Relaxed structures from a DFT study of the gas-phase ligand exchange Ti(CH3)I3 + Al(CH3)3 → Ti(CH3)2I2 + Al(CH3)2I

They can include metastable forms and fragments. Learned potentials proposed many of the starting structures.

The products' complex (1 Al, 4 C, 12 H, 3 I and 1 Ti atoms, singlet), relaxed in ωB97X-D3(BJ):
21
pbc="F F F"
Ti 0.008 -1.136 1.431
C -1.346 -2.66 1.674
H -0.967 -3.355 2.437
H -2.303 -2.229 2.014
H -1.503 -3.196 0.725
I 0.048 1.628 1.652
I 0.907 -1.23 3.837
I -1.459 -0.608 -0.894
Al -0.292 1.749 -0.951
C 1.605 -1.933 0.475
H 1.397 -2.081 -0.595
H 1.853 -2.892 0.958
H 2.443 -1.229 0.612
C -1.619 3.105 -1.371
H -2.522 2.998 -0.748
H -1.217 4.119 -1.206
H -1.933 3.043 -2.427
C 1.454 1.511 -1.776
H 1.364 1.344 -2.863
H 2.089 2.402 -1.631
H 1.994 0.649 -1.352
